According to PBEsol on HSE06 geometries, a Si antisite on the Hf site paired with a Si antisite on the Hf site in hafnon (HfSiO₄) (charge -1, spin 1/2, about C1 symmetry, nucleus: Si with 4 O at 1.60 to 1.68 Å, part of the defect, 2.89 Å from the atom with the most spin) (remark: this charge is never the stable one) has a Voronoi spin population of the atom of 0.035 electrons.
According to ωB97M-V/SMD//B3LYP-D4, the aqueous cleavage of the Si-Sb bond of SiH2(OH)-SbH2 (a cluster model of antimony-doped silicon) by water (helped by NH3) (3 further explicit waters, etchant at 1 mol/L, associative path) (remark: this method missed its lab check; the change with temperature is unreliable) has a Δ‡G at 80 °C (greatest increase from the reactants or any preceding local minimum) of 65.8 kJ mol⁻¹ and a per-bond log10 TST rate (rate in s⁻¹) for 1 M etchant at T = 80 °C of 3.1.
At the RPBE on rescaled PBEsol geometries level, molybdenum as a solute on the (111) face of Rh (Fm3̄m, no. 225) (unreconstructed, with the B step (close-packed, with a triangular microfacet), on the vicinal (332) surface with terraces 12.3 Å wide, one Mo per 8.0 Å of step, relative to Mo in place of a top-layer Rh atom in the terrace's middle) (remark: not checked against measurements; a single point with large forces left, so relaxing it would change the energy) shows a site energy for substitution of a step-edge Rh atom of 0.12 eV, a substitutional site energy at a surface-layer Rh position at the step bottom of -0.48 eV, a site energy of the solute adsorbed at the step, with a bulk reservoir for the extra rhodium atom of 0.90 eV and a relative energy of the adatom-on-terrace configuration (additional Rh atom taken at the bulk energy per atom) of 1.69 eV.
According to r²SCAN+rVV10//rev-vdW-DF2, N(CH₃)₂ on Al/Rh-terminated RhAl(110) with 15.8 preadsorbed Al atoms/nm² (1.01 nm² cell) (remark: the same calculation in rev-vdW-DF2 missed its lab check on clean surfaces; the surface itself rearranges) has an E_form (ref. CH₄(g), NH₃(g), H₂(g)) of 1.21 eV and an adsorption energy difference from the bare surface (positive if weaker) of -0.28 eV.